DFT results

We ran r2SCAN on Cr3Fe3Ir2N2 [Fmmm] (remark: doubtful: the cell and its end members may not have kept one structure) and found that its Cr3IrN–Fe3IrN mixing energy (Pm-3m endmembers as reference) is 17.16 meV/atom.
When CrFe5Ir2N2 [I4/mmm] is calculated with PET-OMat-S (machine-learned potential) (remark: doubtful: the cell and its end members may not have kept one structure), the Cr3IrN–Fe3IrN mixing energy (Pm-3m endmembers as reference) is 1.731 meV/atom.